[HSE06 on r²SCAN geometries] amorphous multicomponent oxide with In, Ga and Zn cations in a mole ratio of 1:3:6, O atom (of a hydroxyl; neighbours Ga at 1.90 Å (which has 4 O), Zn at 2.08 Å (4 O), Zn at 2.18 Å (4 O); H at 1.005 Å; 1.01 Å from the defect) at interstitial H (charge -1; as a hydroxyl; nearest metals Ga at 2.3 Å, Zn at 2.4 Å, Zn at 2.7 Å, Zn at 2.8 Å and In at 3.0 Å) (remark: such values missed their lab check; a learned potential made the glass; metals trap two of the electrons, and in HSE06 such forms are almost never as stable as charge +1): nuclear quadrupole coupling constant C_Q of ¹⁷O = -3.96 MHz, electric-field-gradient (EFG) asymmetry η = 0.78
[HSE06 on r²SCAN geometries] amorphous In-Ga-Zn oxide (In:Ga:Zn = 2:2:1), O atom (bonded to 1 In and 2 Ga at 1.84 to 2.12 Å) (the higher in coupling of 2 such), defect-free, quenched sample 4 (remark: such values missed their lab check; a learned potential made the glass): nuclear quadrupole coupling constant C_Q of ¹⁷O = 6.29 MHz
[LAK on r²SCAN geometries] InGaZnO4 in the amorphous state, O atom (bonded to 2 In and 1 Ga; to 2 In, 1 Ga and 1 Zn without the defect; 1.80 Å from the defect) at interstitial H (charge +1; as a hydroxyl; nearest metals Zn at 2.5 Å, In at 2.6 Å, Ga at 3.0 Å, In at 3.0 Å and In at 3.2 Å) (remark: such values missed their lab check; a learned potential made the glass; includes a lasting rearrangement of the glass; the sign means little, as η is near 1): nuclear quadrupole coupling constant C_Q of ¹⁷O = 3.43 MHz
[LAK on r²SCAN geometries] a-InZnO (In:Zn = 1:1), O atom (bonded to 1 In and 3 Zn at 1.98 to 2.10 Å), quenched structure 3, no defects (remark: such values missed their lab check; a learned potential made the glass; the sign means little, as η is near 1): nuclear quadrupole coupling constant C_Q of ¹⁷O = -2.07 MHz
[HSE06 on r²SCAN geometries] a-InGaO (In:Ga = 1:2), O atom (neighbours Ga at 1.83 Å (which has 4 O), Ga at 1.89 Å (4 O), Ga at 1.97 Å (5 O); 2.29 Å from the defect) at an O vacancy holding one H (charge +1; as H on metal; the missing O was bonded to 4 Ga; nearest metals Ga at 1.8 Å, Ga at 2.0 Å, Ga at 2.2 Å, Ga at 2.2 Å and Ga at 3.3 Å) (remark: such values missed their lab check; a learned potential made the glass): nuclear quadrupole coupling constant C_Q of ¹⁷O = 5.59 MHz, electric-field-gradient (EFG) asymmetry η = 0.24
[HSE06 on r²SCAN geometries] amorphous In-Ga oxide (In:Ga = 3:1), O atom (bonded to 2 In and 1 Ga; 3.65 Å from the defect) at an O vacancy holding one H (charge +1; as H on metal; the missing O was bonded to 3 In and 1 Ga; nearest metals Ga at 1.7 Å, In at 2.2 Å, In at 2.5 Å, Ga at 3.3 Å and In at 3.4 Å) (remark: such values missed their lab check; a learned potential made the glass): nuclear quadrupole coupling constant C_Q of ¹⁷O = 4.79 MHz
[LAK on r²SCAN geometries] a-InGaO (In:Ga = 1:1), O atom (bonded to 3 In and 1 Ga; 3.06 Å from the defect) at interstitial H (charge -1; as H on metal; nearest metals In at 1.8 Å, Ga at 2.1 Å, In at 2.3 Å, Ga at 3.3 Å and In at 3.4 Å) (remark: such values missed their lab check; a learned potential made the glass; usually not the lowest form at this charge; the sign means little, as η is near 1): nuclear quadrupole coupling constant C_Q of ¹⁷O = -1.59 MHz
[DFT (r2SCAN)] amorphous multicomponent oxide with In, Ga and Zn cations in a mole ratio of 3:1:1, O atom (neighbours In at 2.07 Å (which has 4 O), In at 2.14 Å (6 O), In at 2.17 Å (6 O); 1.89 Å from the defect) at an O vacancy holding one H (charge +1; as H on metal; the missing O was bonded to 3 In; nearest metals In at 2.1 Å, In at 2.1 Å, In at 2.1 Å, Ga at 3.5 Å and In at 3.8 Å) (remark: such values missed their lab check; a learned potential made the glass): nuclear quadrupole coupling constant C_Q of ¹⁷O = 4.48 MHz, electric-field-gradient (EFG) asymmetry η = 0.65
[LAK on r²SCAN geometries] amorphous multicomponent oxide with In, Ga and Zn cations in a mole ratio of 10:1:1, O atom (bonded to 3 In; 2.47 Å from the defect) at interstitial H (charge +1; as a hydroxyl; nearest metals In at 2.5 Å, In at 2.6 Å, In at 2.6 Å, In at 2.9 Å and In at 3.1 Å) (remark: such values missed their lab check; a learned potential made the glass): nuclear quadrupole coupling constant C_Q of ¹⁷O = 4.62 MHz
[LAK on r²SCAN geometries] a-InGaO (In:Ga = 2:1), O atom (bonded to 1 In and 2 Ga; 3.09 Å from the defect) at an O vacancy (charge 0; the missing O was bonded to 3 In and 1 Ga; nearest metals In at 1.7 Å, In at 2.0 Å, Ga at 2.2 Å, In at 2.7 Å and Ga at 3.3 Å) (remark: such values missed their lab check; a learned potential made the glass; includes a lasting rearrangement of the glass): nuclear quadrupole coupling constant C_Q of ¹⁷O = 3.87 MHz
[LAK on r²SCAN geometries] amorphous Ga-Zn oxide (Ga:Zn = 1:2), O atom (bonded to 4 Zn; 2.77 Å from the defect) at an O vacancy holding two H (charge 0; as two H on metals; the missing O was bonded to 2 Ga and 1 Zn; nearest metals Ga at 1.8 Å, Zn at 2.0 Å, Zn at 2.5 Å, Zn at 2.6 Å and Zn at 3.5 Å) (remark: such values missed their lab check; a learned potential made the glass; includes a lasting rearrangement of the glass): nuclear quadrupole coupling constant C_Q of ¹⁷O = 2.46 MHz
[HSE06 on r²SCAN geometries] a-GaZnO (Ga:Zn = 5:1), O atom (bonded to 4 Ga; 2.90 Å from the defect) at an O vacancy (charge 0; the missing O was bonded to 3 Ga; nearest metals Ga at 1.6 Å, Ga at 1.6 Å, Ga at 2.3 Å, Ga at 3.3 Å and Ga at 3.7 Å) (remark: such values missed their lab check; a learned potential made the glass): nuclear quadrupole coupling constant C_Q of ¹⁷O = 2.25 MHz
[LAK on r²SCAN geometries] amorphous In-Ga-Zn oxide (In:Ga:Zn = 4:1:1), O atom (bonded to 3 In and 1 Ga; to 2 In and 1 Ga without the defect; 2.59 Å from the defect) at interstitial H (charge -1; as H on metal; nearest metals In at 1.9 Å, In at 2.0 Å, Ga at 2.8 Å, In at 3.0 Å and In at 3.1 Å) (remark: such values missed their lab check; a learned potential made the glass; usually not the lowest form at this charge): nuclear quadrupole coupling constant C_Q of ¹⁷O = 3.65 MHz
[DFT (r2SCAN)] amorphous multicomponent oxide with In, Ga and Zn cations in a mole ratio of 2:1:1, O atom (bonded to 4 In at 2.16 to 2.40 Å), quenched structure 4, no defects (remark: such values missed their lab check; a learned potential made the glass): nuclear quadrupole coupling constant C_Q of ¹⁷O = -2.42 MHz, electric-field-gradient (EFG) asymmetry η = 0.41
[HSE06 on r²SCAN geometries] amorphous multicomponent oxide with In, Ga and Zn cations in a mole ratio of 1:3:2, O atom (bonded to 1 In and 2 Ga; 3.21 Å from the defect) at an O vacancy (charge 0; the missing O was bonded to 1 In and 2 Ga; nearest metals Ga at 1.5 Å, Ga at 1.6 Å, In at 2.7 Å, Zn at 3.3 Å and In at 3.5 Å) (remark: such values missed their lab check; a learned potential made the glass): nuclear quadrupole coupling constant C_Q of ¹⁷O = 6.17 MHz
[DFT (r2SCAN)] amorphous multicomponent oxide with In, Ga and Zn cations in a mole ratio of 4:2:3, O atom (bonded to 1 In, 1 Ga and 2 Zn; 2.91 Å from the defect) at an O vacancy (charge 0; the missing O was bonded to 3 In; nearest metals In at 1.6 Å, In at 2.0 Å, In at 2.2 Å, Ga at 3.0 Å and Zn at 3.2 Å) (remark: such values missed their lab check; a learned potential made the glass): nuclear quadrupole coupling constant C_Q of ¹⁷O = 3.02 MHz, electric-field-gradient (EFG) asymmetry η = 0.47
[HSE06 on r²SCAN geometries] amorphous multicomponent oxide with In, Ga and Zn cations in a mole ratio of 3:1:2, O atom (bonded to 1 Ga and 2 Zn at 1.81 to 1.90 Å), quenched structure 7, no defects (remark: such values missed their lab check; a learned potential made the glass): nuclear quadrupole coupling constant C_Q of ¹⁷O = 5.38 MHz
[LAK on r²SCAN geometries] amorphous In-Ga-Zn oxide (In:Ga:Zn = 5:1:3), O atom (bonded to 1 In and 2 Ga; 3.64 Å from the defect) at an O vacancy holding one H (charge -1; as H on metal; the missing O was bonded to 2 In, 1 Ga and 1 Zn; nearest metals In at 1.8 Å, In at 1.9 Å, In at 2.7 Å, In at 3.3 Å and Ga at 3.6 Å) (remark: such values missed their lab check; a learned potential made the glass; it may ionize in a larger cell; metals trap two of the electrons, and in HSE06 such forms are almost never as stable as charge +1): nuclear quadrupole coupling constant C_Q of ¹⁷O = 3.46 MHz
[DFT (r2SCAN)] a-GaZnO (Ga:Zn = 2:1), O atom (bonded to 2 Ga and 2 Zn at 1.85 to 2.16 Å), quenched structure 1, no defects (remark: such values missed their lab check; a learned potential made the glass): nuclear quadrupole coupling constant C_Q of ¹⁷O = -3.52 MHz, electric-field-gradient (EFG) asymmetry η = 0.83
[LAK on r²SCAN geometries] amorphous multicomponent oxide with In, Ga and Zn cations in a mole ratio of 2:3:1, O atom (bonded to 1 In and 2 Ga at 1.88 to 2.17 Å), quenched structure 2, no defects (remark: such values missed their lab check; a learned potential made the glass): nuclear quadrupole coupling constant C_Q of ¹⁷O = 4.56 MHz
[LAK on r²SCAN geometries] amorphous multicomponent oxide with In, Ga and Zn cations in a mole ratio of 5:1:6, O atom (bonded to 3 In and 1 Zn; 3.18 Å from the defect) at an O vacancy (charge +2; the missing O was bonded to 1 In and 3 Zn; nearest metals Zn at 2.0 Å, In at 2.3 Å, Zn at 2.4 Å, Zn at 2.5 Å and In at 3.6 Å) (remark: such values missed their lab check; a learned potential made the glass): nuclear quadrupole coupling constant C_Q of ¹⁷O = 2.59 MHz
[LAK on r²SCAN geometries] amorphous In-Zn oxide (In:Zn = 1:5), O atom (bonded to 4 Zn; 3.63 Å from the defect) at interstitial H (charge -1; as H on metal; nearest metals Zn at 1.6 Å, Zn at 1.9 Å, Zn at 2.4 Å, Zn at 2.4 Å and Zn at 2.9 Å) (remark: such values missed their lab check; a learned potential made the glass; usually not the lowest form at this charge): nuclear quadrupole coupling constant C_Q of ¹⁷O = -2.31 MHz
[LAK on r²SCAN geometries] a-GaZnO (Ga:Zn = 1:1), O atom (bonded to 1 Ga and 2 Zn; 2.52 Å from the defect) at an O vacancy holding one H (charge +1; as H on metal; the missing O was bonded to 2 Ga and 1 Zn; nearest metals Zn at 1.9 Å, Ga at 2.1 Å, Ga at 2.2 Å, Ga at 3.2 Å and Zn at 3.2 Å) (remark: such values missed their lab check; a learned potential made the glass): nuclear quadrupole coupling constant C_Q of ¹⁷O = 4.45 MHz
[HSE06 on r²SCAN geometries] amorphous multicomponent oxide with In, Ga and Zn cations in a mole ratio of 1:1:4, O atom (bonded to 4 Zn; 3.23 Å from the defect) at interstitial H (charge -1; as H on metal; nearest metals Zn at 1.7 Å, In at 2.0 Å, Zn at 2.4 Å, Zn at 3.1 Å and Ga at 3.3 Å) (remark: such values missed their lab check; a learned potential made the glass; usually not the lowest form at this charge): nuclear quadrupole coupling constant C_Q of ¹⁷O = 2.07 MHz